| crystal | space group | system | theory | remark | result |
|---|---|---|---|---|---|
| amorphous In-Ga-Zn oxide (In:Ga:Zn = 10:1:1) | - | O atom (bonded to 2 In and 2 Zn; 4.00 Å from the defect) at an O vacancy (charge 0; the missing O was bonded to 2 In and 1 Ga; nearest metals In at 1.7 Å, In at 1.8 Å, Ga at 2.2 Å, In at 3.6 Å and Zn at 3.8 Å) | r2SCAN meta-GGA | not checked against measurements; a learned potential made the glass; it may ionize in a larger cell; with the core hole its sign may differ | initial-state O 1s core-level shift (CLS) from the mean O binding energy in the defect-free film -0.58 eV; initial-state oxygen 1s core-electron binding energy minus that of the same atom without the defect -0.04 eV |
| Ag_6 cluster on H-terminated 4H-SiC(0001) (one H per top-layer Si atom) | - | unreacted with the surface | HSE06+D3(BJ)//r2SCAN+rVV10 | the same calculation in r2SCAN+rVV10 missed its lab check; a larger cell may hold a lower, longer shape | energy of the heaped or upright form less the flat-lying form 0.03 eV |
| amorphous In-Ga-Zn oxide (In:Ga:Zn = 1:1:2) | - | Zn atom (bonded to 4 O; to 5 O without the defect; 3.86 Å from the defect) at an O vacancy holding two H (charge +2; as one H on metal and a hydroxyl; the missing O was bonded to 2 In and 2 Zn; nearest metals In at 2.0 Å, Zn at 2.5 Å, In at 2.8 Å, Zn at 3.1 Å and Zn at 3.5 Å) | r2SCAN meta-GGA | such values missed their lab check; a learned potential made the glass; the sign means little, as η is near 1 | ⁶⁷Zn NMR quadrupolar coupling parameter C_Q 14.7 MHz; ηQ 0.94 |
| wurtzite ZnO with Sr on 16.7% of the cation sites | - | stress-free, one quasi-random Zn40Sr8O48 cell, uniform polarization reversal through the layered hexagonal structure | r2SCAN+rVV10 | not checked against measurements | activation barrier for ferroelectric switching 128.6 meV per formula unit; energy offset of the reversed-polarization state from the starting state, without dopant migration 6.6 meV per formula unit; Psp (half the switching charge along c) 75.9 μC/cm2 |
| Mo (110) surface, no adsorbates | - | etch step CF4(g) → CF3 (on 3 Mo) + F (on 3 Mo) (CF4 breaking its C-F bond), 1.12 nm^2 surface supercell | r2SCAN+rVV10 | - | transition-state Bader charge of the reacting C atom 2.29 e; transition-state Bader charge of the reacting F atom -0.67 e |
| non-crystalline In-Ga oxide of metal composition In:Ga = 1:1 | - | O atom (bonded to 1 In and 2 Ga; to 2 In and 2 Ga without the defect; 2.34 Å from the defect) at an O vacancy holding two H (charge +2; as one H on metal and a hydroxyl; the missing O was bonded to 1 In and 2 Ga; nearest metals Ga at 1.6 Å, In at 2.1 Å, Ga at 2.7 Å, Ga at 3.0 Å and In at 3.2 Å) | LAK on r2SCAN geometries | such values missed their lab check; a learned potential made the glass | ¹⁷O NMR quadrupolar coupling parameter C_Q 3.80 MHz |
| α-cristobalite SiO2(101) (Si-H coverage 4.9 nm⁻²) | - | reaction Si-H* + MoCl5 → Si-MoCl4* + HCl, A = 1.63 nm², P = 10 Pa | transition-state theory on rev-vdW-DF2//r2SCAN+rVV10 | this method missed its lab check on sticking probabilities; with estimated vibrations | log10(r_net / s⁻¹) per site at 150 °C, competing reactions neglected -12.5; log10(r_net / s⁻¹) per site at 250 °C, competing reactions neglected -10.3; log10(r_net / s⁻¹) per site at 350 °C, competing reactions neglected -8.8; log10(r_net / s⁻¹) per site at 450 °C, competing reactions neglected -7.7 |
| Al | #225 | free-standing (111) nanofilm (thickness 1.15 nm), 5 layers of atoms, upper face decorated with ordered nitrogen adatoms (7.3 nm⁻²), J ∥ [1-21], T = 300 K | RPBE on rescaled r2SCAN geometries | not checked against measurements | ballistic Landauer conductance per width 12.5 G₀/nm; Sharvin conductance per unit area 0.825 ×10¹⁵ S/m²; specific ballistic conductance (G/A) divided by its bulk value 0.556; conductivity ratio σ/σ_bulk assuming equal, constant relaxation times 0.333; ballistic conductance relative to the clean film along the same crystal direction 0.599 |
| polar orthorhombic (Pca21) Hf0.5Zr0.5O2 with Ca on 3.12% of the cation sites and compensating vacancies on 1.56% of the O sites | - | clamped to the polar phase's (111) plane at -3% biaxial strain, in its own lowest orientation, one quasi-random Zr16Hf15CaO63 cell | DFT (PBEsol) | not checked against measurements | energy relative to the polar orthorhombic Pca2_1 film -0.4 meV per formula unit |
| Al-terminated Al3Ti(110) slab with one Ga atom substituted for Al in its uppermost atomic plane | - | - | BEEF-vdW on rescaled rev-vdW-DF2 geometries | the same calculation in rev-vdW-DF2 missed its lab check on pure metals | ΔE_sub (Ga from GaH3(g) − 3/2 H2(g), Al to Al(s)) -1.61 eV; ΔE_seg (this site minus the equivalent site at 5.4 Å depth) -0.34 eV |
| an isolated pair of neutral C and Bi atoms | - | lowest electronic state found, relative to the separate atoms | scalar-relativistic PBE0 | not checked against measurements | interaction energy at a separation of 0.5 Å 830.0 eV; interaction energy at a separation of 0.6 Å 471.1 eV; interaction energy at a separation of 0.7 Å 277.5 eV |
| gas-phase dissociative electron attachment e⁻ + MeNHNH2 → NHMe⁻ + NH2 | - | parent molecule: methylhydrazine | B2GP-PLYP-D3(BJ)//ωB97X-D3(BJ) | not checked against measurements | 0 K thermochemical threshold energy 2.22 eV |
| wurtzite GaN | P63mc | Ge on N's site, charge 0, spin 1/2, about C1 symmetry, nucleus: Ga with 4 N at 1.92 to 1.95 Å, 5.01 Å from the atom with the most spin | r2SCAN on HSE06 geometries | - | e²qQ/h for ⁶⁹Ga -7.28 MHz; ∫(ρ↑ − ρ↓) dV over the atom's Voronoi cell 0.006 electrons |
| gaseous SnMe2Br⁺ | - | singlet, cation of: bromodimethyltin | ωB97X-D3(BJ) | - | Sn–C distance (center to ligand) 2.097 angstrom; internuclear separation R(Sn–Br) 2.386 angstrom; Br-Sn-C bond angle (min.) 113 degrees; max. bond angle Br-Sn-C 114 degrees; θ_C-Sn-C 133 degrees |
| hydrolysis in liquid water of the Si–O linkage of a Si(CH3)(OH)2-OSi(OH)3 cluster representing a low-dielectric-constant organosilicate | - | associative route in pure H₂O, 3 explicit waters in addition to the reactants | r2SCAN-D4/SMD//B3LYP-D4 | this method missed its lab check; in ωB97M-V/SMD it lies below a neighboring minimum, so is no barrier from that side | first transition-state Gibbs energy referenced to infinitely separated reactants (silicon–oxygen bond formation and 2 hydrogen transfers, 25 °C) 82.2 kJ/mol; G_rel of transition state 2 (H transfer and Si–O bond rupture, 25 °C, zero at the isolated reactants) 89.0 kJ/mol |
| hydroxylated monoclinic HfO2(-111), with 2.3 terminal OH and 2.3 bridging OH per nm² | - | C atom (in C4H12NSi; bonded to 3 H and N; one of 2 alike) of the adsorbed product of the step O-H* + SiMe2(NMe2)2 → O-SiMe2(NMe2)* + HNMe2, coverage 0.76 per nm² | r2SCAN+rVV10 | the product may have lower forms | shortest C–H bond length 1.09 angstrom; C-H bond length (max) 1.10 angstrom; r(C-N) 1.49 angstrom; height h above the top non-H atom of the adsorbate-free slab 1.2 angstrom |
| bare TiN(100) | - | reaction [C2H6N]* + Mo(C6H6)2 → [C2H6N]Mo(C6H6)* + C6H6 at a full inhibitor layer of bis(dimethylamino)dimethylsilane (bound by SiMe2(NMe2)2 → SiC4H12N* + C2H6N*; 1.1 per nm²), 1.78 nm² cell | rev-vdW-DF2//r2SCAN+rVV10 | not checked against measurements; a structure isn't fully relaxed; from a constrained structure, not a true saddle; the true top may be higher | apparent activation energy relative to the separated reactants 1.51 eV |
| amorphous 4:1:1 indium-gallium-zinc oxide | - | In atom (bonded to 5 O at 2.05 to 2.19 Å) (the lower in coupling of 2 such), melt-quench model no. 4, without defects | LAK on r2SCAN geometries | such values missed their lab check, which had only other elements; a learned potential made the glass | ¹¹⁵In nuclear quadrupole coupling constant (C_Q) -188 MHz |
| InGaZnO4 | #10 | N at an interstitial site, ordered-cation model, N↑ − N↓ equivalent to 0 μB at q = +5 and 1 μB at q = +4 | HSE06 hybrid DFT | a lower electronic state was found; one charge is never the lowest (negative U); an unsure charge correction; such values missed their lab check | emission FWHM at 0 K for electron capture in charge state +5 0.45 eV |
| hydroxylated m-ZrO2(-111) slab carrying 4.5 bridging OH per nm² | - | tetrakis(dimethylamido)hafnium adsorbed on a full inhibitor layer of ethanol (bound by EtOH + OH* → C2H5O* + H2O; 4.5 per nm²), less one molecule per cell,, A = 1.33 nm², P = 10 Pa | transition-state theory on optB88-vdW//r2SCAN+rVV10 | not checked against measurements; with estimated vibrations | log10 θeq of the intact molecule at 250 °C, neglecting reactions -6.8 |
| LuAu2 | #139 | crystal structure from r2SCAN | LAK + Boltzmann transport with a constant mean free path | the same calculation in r2SCAN missed its lab check | ordinary Hall coefficient R0 at 295 K in a weak field parallel to a (negative for electron-like carriers) -1.81 ×10⁻¹⁰ m³/C; 295 K low-field ordinary Hall coefficient (B along c, electrons negative, holes positive) 3.25 ×10⁻¹⁰ m³/C; low-field ordinary Hall constant at 295 K, averaged over field directions (positive if hole-like) -0.126 ×10⁻¹⁰ m³/C |
| GaAs | - | B-on-Ga substitution, tetrahedral Td center with net charge 0 | r2SCAN meta-GGA | - | B–As separation averaged over 4 neighbours of the defect's boron atom (64-site supercell, single-k-point sampling) 2.178 angstrom; total magnetic moment (spin contribution) 0 μB |
| one Cl atom replacing one O atom in amorphous In-Ga-Zn oxide (In:Ga:Zn atomic ratio 2:3:1) | - | on a threefold-coordinated O site with Ga (1.84, 1.87 Å) and In (2.07 Å) neighbors in the pristine host | HSE06 hybrid DFT | a learned potential made the glass; not checked against measurements; one site in one model; the ion has left its site, so it's more like an interstitial near a neutral vacancy; includes a lasting rearrangement of the glass | (+/−) thermodynamic transition level below the conduction band edge -0.47 eV |
| gas-phase dissociation ZnEt(vinyl)⁺ → Zn(vinyl) + C2H5⁺ | - | - | ωB97M-V//ωB97X-D3(BJ) | not checked against measurements | ΔE_diss(0 K) 2.37 eV |
| Al5Mo | #167 | Cl-on-Al substitution, Al 12c site | DFT (PBEsol) | not checked against measurements | relative formation energy of Cl (most stable site = 0) under extreme Al-rich conditions, at which a native defect forms at no energy cost 1.18 eV; relative formation energy of Cl (most stable site = 0) under extreme Mo-rich conditions, at which a native defect forms at no energy cost 0.18 eV; formation energy relative to the most stable Cl site, at the midpoint of the chemical potential range 0.18 eV |
| near-interface V_N, Si3N4 on the polar faces of GaN | - | 1.5 Å into the amorphous Si3N4 from interface 1, the Ga face, (0001), of GaN against Si3N4, total charge +1, reaction: the N vacancy + H2 → 2 H on its cations | r2SCAN + transition-state theory with a kT/h prefactor | one path at one site in one model; the bonds that change differ from those named; not checked against measurements | log10 kf (kf in s⁻¹, ZPE-corrected) at 125 °C 7.7; log10 kf (kf in s⁻¹, ZPE-corrected) at 400 °C 10.1; common logarithm of the zero-point-corrected back-reaction rate in s⁻¹ at 125 °C 1.6; common logarithm of the zero-point-corrected back-reaction rate in s⁻¹ at 400 °C 6.4 |
| amorphous 4:2:3 indium-gallium-zinc oxide | - | O atom (neighbours Ga at 1.81 Å (which has 4 O), Ga at 1.87 Å (4 O), Ga at 1.91 Å (4 O); 2.42 Å from the defect) at an O vacancy (charge +2; the missing O was bonded to 2 In and 2 Ga; nearest metals Ga at 2.3 Å, In at 2.3 Å, Ga at 2.6 Å, In at 2.6 Å and In at 3.4 Å) | r2SCAN with half a core hole | such values missed their lab check; a learned potential made the glass | ΔE_onset (O K-edge XAS, relative to the same atom without the defect) 0.37 eV; O K-edge XAS spectral centroid relative to that of the same atom in the absence of the defect -0.09 eV |
| TiO2:Si (rutile, 1 Si_Ti in 8 f.u.) | - | (110) film clamped to the lattice of RuO2, space group P1, the ideal rutile cell's axes a ≤ b, single domain at 0 K and fixed strain | DFT (PBEsol) | the same calculation in r2SCAN+rVV10 missed its lab check; for one orientation of the dopants; seems to include a switch that may be irreversible; the cell is polar, so this may be a frozen ferroelectric's response; r2SCAN+rVV10 missed a lab check of how strain shifts anatase's soft mode; undoped rutile TiO2 comes out much too soft | induced out-of-plane polarisation at a field of 1 MV/cm, in the softer sense 16.58 μC/cm2; out-of-plane energy storage density at 1 MV/cm (softer polarity) 7.25 J/cm³ |
| polar orthorhombic (Pca21) HfO2 with Al on 6.25% of the cation sites and compensating vacancies on 1.56% of the O sites | - | (001) film at -2% biaxial strain, one quasi-random Hf30Al2O63 cell, uniform polarization reversal through the tetragonal structure | HSE06 on r2SCAN+rVV10 geometries | - | computed electronic band gap (at the transition state) 5.57 eV |
| gaseous ZrCl3(NC4H8) | - | name: trichloro(pyrrolidino)zirconium | ωB97M-V without VV10//ωB97X-D3(BJ) | - | permanent electric dipole moment 3.96 D |
| adlayer of NH3 on the Si termination of C54-structured TiSi2(111) | - | cell cross-section 1.36 nm^2 | rev-vdW-DF2 | not checked against measurements | average adsorption energy per adsorbate at a coverage of 0.7 nm⁻² (negative if bound) -0.69 eV; average adsorption energy per adsorbate at a coverage of 2.9 nm⁻² (negative if bound) -0.52 eV; average adsorption energy per adsorbate at a coverage of 4.4 nm⁻² (negative if bound) -0.41 eV |
| the gas-phase reaction RuF6 + H2 → RuHF5 + HF | - | - | ωB97M-V//PBE0-D3(BJ) | not checked against measurements; a species has a lower, rearranged form | enthalpy of reaction at 298 K -56.7 kJ/mol; free energy change ΔG for the reaction at 298 K, 1 bar -72 kJ/mol; free energy change ΔG for the reaction at 500 K, 1 bar -81 kJ/mol; free energy change ΔG for the reaction at 700 K, 1 bar -89 kJ/mol |